Simulation summary

Calculations on tris(tert-butoxy)(hydroxy)silane adsorbed on a full inhibitor layer of butanethiol (bound by BuSH → C4H9S* + ½ H2; 6.1 per nm²) on bare W(110) (1.48 nm² cell, gas at 10 Pa) with transition-state theory on rev-vdW-DF2//r²SCAN+rVV10 (remark: not checked against measurements; with estimated vibrations) yield a lg θeq for molecular adsorption at 250 °C, with no reactions considered of -11.3. Calculations on bis(ethylcyclopentadienyl)ruthenium adsorbed on a full inhibitor layer of p-toluidine (bound by toluidine → C7H8N* + ½ H2; 4.0 per nm²) on bare Cu(111) (1.48 nm² cell, gas at 10 Pa) with transition-state theory on r²SCAN+rVV10 (remark: not checked against measurements; with estimated vibrations) yield a lg θeq for molecular adsorption at 250 °C, with no reactions considered of -9.1. With transition-state theory on rev-vdW-DF2//r²SCAN+rVV10, we obtain for tricarbonyl(trimethylenemethane)ruthenium adsorbed on a full inhibitor layer of (dimethylamino)trimethylsilane (bound by SiMe3(NMe2) + H* → SiC3H9* + C2H7N; 2.5 per nm²), less one molecule per cell, on α-cristobalite SiO2(101) surface with a single-silanol density of 4.9 nm⁻² (1.63 nm² cell, gas at 10 Pa) (remark: not checked against measurements; with estimated vibrations) a lg θeq for molecular adsorption at 250 °C, with no reactions considered of -8.4. Calculations on (1-ethyl-1,4-cyclohexadiene)(ethylbenzene)ruthenium adsorbed on a full inhibitor layer of (dimethylamino)trimethylsilane (bound by SiMe3(NMe2) → SiC5H14N* + ½ H2; 1.9 per nm²) on clean (0001) facet of Ru (1.57 nm² cell, gas at 10 Pa) with transition-state theory on r²SCAN+rVV10 (remark: not checked against measurements; with estimated vibrations) yield a lg θeq for molecular adsorption at 250 °C, with no reactions considered of -8.6. With transition-state theory on HSE06-D3(BJ)//r²SCAN+rVV10, we obtain for bis(ethylcyclopentadienyl)ruthenium adsorbed on a full inhibitor layer of (dimethylamino)trimethylsilane (bound by SiMe3(NMe2) + H* → SiC3H9* + C2H7N; 2.3 per nm²), less one molecule per cell, on rutile SnO2(110) bearing 4.7 on-top (terminal) OH and 4.7 bridging OH per square nanometre (1.29 nm² cell, gas at 10 Pa) (remark: not checked against measurements; sensitive to the slab's thickness; with estimated vibrations) a lg θeq for molecular adsorption at 250 °C, with no reactions considered of -5.4. With transition-state theory on r²SCAN+rVV10, we obtain for H2 adsorbed on a full inhibitor layer of methanethiol (bound by MeSH → CH3S* + ½ H2; 6.2 per nm²) on bare TiN(100) (1.78 nm² cell, gas at 10 Pa) (remark: this method missed its lab check on layers' densities and losses) a lg θeq for molecular adsorption at 250 °C, with no reactions considered of -9.6. Calculations on tricarbonyl(2,3-dimethylbutadiene)ruthenium adsorbed on (NH2 + H)/Si(100)-(2×1) (1 NH2 and 1 H per dimer, all NH2 on the same side of the row) (1.18 nm² cell, gas at 10 Pa) with transition-state theory on ωB97M-V//r²SCAN+rVV10 (remark: not checked against measurements) yield a lg θeq for molecular adsorption at 250 °C, with no reactions considered of -8.4. Calculations on tetrakis(dimethylamido)hafnium adsorbed on a full inhibitor layer of phenylphosphonic acid (bound by PhPO3H2 + OH* → PC6H5O3* + H* + H2O; 3.3 per nm²) on amorphous HfO2 with 6.7 OH per nm² (1.19 nm² cell, gas at 10 Pa) with transition-state theory on HSE06-D3(BJ)//r²SCAN+rVV10 (remark: not checked against measurements; one patch of a glass that a learned potential made; with estimated vibrations) yield a lg θeq for molecular adsorption at 250 °C, with no reactions considered of -5.9. With transition-state theory on rev-vdW-DF2//r²SCAN+rVV10, we obtain for bis(ethylcyclopentadienyl)ruthenium adsorbed on a full inhibitor layer of 1,2-ethanedithiol (bound by ethanedithiol + NH2* → C2H5S2* + NH3; 3.4 per nm²), less one molecule per cell, on amorphous Si3N4 with surface densities of 4.3 NH2 and 4.3 NH per nm² (1.16 nm² cell, gas at 10 Pa) (remark: not checked against measurements; one patch of a glass that a learned potential made; the reference layer relaxed to a lower form; the slab has a lower form; with estimated vibrations) a lg θeq for molecular adsorption at 250 °C, with no reactions considered of -7.6. Calculations on tricarbonyl(trimethylenemethane)ruthenium adsorbed on a full inhibitor layer of aniline (bound by aniline → aniline*; 0.9 per nm²) on a-Al2O3 with 7.2 F/nm² (1.11 nm² cell, gas at 10 Pa) with transition-state theory on optB88-vdW//r²SCAN+rVV10 (remark: not checked against measurements; one patch of a glass that a learned potential made; the slab has a lower form; with estimated vibrations) yield a lg θeq for molecular adsorption at 250 °C, with no reactions considered of -6.0. With transition-state theory on rev-vdW-DF2//r²SCAN+rVV10, we obtain for MoO2Cl2 adsorbed on a full inhibitor layer of acetic acid (bound by AcOH → C2H3O2* + ½ H2; 7.2 per nm²) on clean (111) facet of Pt (1.67 nm² cell, gas at 10 Pa) (remark: not checked against measurements; with estimated vibrations) a lg θeq for molecular adsorption at 400 °C, with no reactions considered of -9.5. Calculations on HfCl4 adsorbed on a full inhibitor layer of butylphosphonic acid (bound by BuPO3H2 → PC4H10O3* + ½ H2; 5.2 per nm²), less one molecule per cell, on bare cubic TaN(100), distorted (1.54 nm² cell, gas at 10 Pa) with transition-state theory on rev-vdW-DF2//r²SCAN+rVV10 (remark: not checked against measurements; its electronic state is in doubt; the adsorbed precursor has a lower state, perhaps behind a barrier; the ideal slab's distortion is peculiar to this cell; the reference layer relaxed to a lower form; with estimated vibrations) yield a lg θeq for molecular adsorption at 250 °C, with no reactions considered of -8.9. Calculations on bis(cyclopentadienyl)ruthenium adsorbed on amorphous Si2N2O with 1.7 NH2, 3.4 OH and 3.4 NH per nm² (1.18 nm² cell, gas at 10 Pa) with transition-state theory on optB88-vdW//r²SCAN+rVV10 (remark: not checked against measurements; one patch of a glass that a learned potential made; the slab has a lower form) yield a lg θeq for molecular adsorption at 250 °C, with no reactions considered of -4.9. Calculations on HfCl4 adsorbed on a full inhibitor layer of (dimethylamino)trimethylsilane (bound by SiMe3(NMe2) + H* → SiC3H9* + C2H7N; 3.3 per nm²), less one molecule per cell, on Si0.5Ge0.5(100), with OH on each dimer's Si and H on its Ge, on alternate sides of the row (1.22 nm² cell, gas at 10 Pa) with transition-state theory on HSE06-D3(BJ)//r²SCAN+rVV10 (remark: not checked against measurements; one random arrangement of the alloy; with estimated vibrations) yield a lg θeq for molecular adsorption at 250 °C, with no reactions considered of -1.6. Calculations on H2 adsorbed on amorphous MoO3 with 4.1 OH per nm² (a model of molybdenum's native oxide), carrying the product of Ru(chd)(CO)3 → Ru(chd)(CO)2* + CO (1.46 nm² cell, gas at 10 Pa) with transition-state theory on rev-vdW-DF2//r²SCAN+rVV10 (remark: not checked against measurements; one patch of a glass that a learned potential made; the precursor's own reaction is doubtful) yield a lg θeq for molecular adsorption at 250 °C, with no reactions considered of -9.0. With transition-state theory on rev-vdW-DF2//r²SCAN+rVV10, we obtain for (cyclopentadienyl)tris(dimethylamido)hafnium adsorbed on bare Ir(111) (1.02 nm² cell, gas at 10 Pa) (remark: this method missed its lab check on desorption; crowded by its periodic images; the adsorbed molecule has a nearly broken bond) a lg θeq for molecular adsorption at 250 °C, with no reactions considered of 0.0.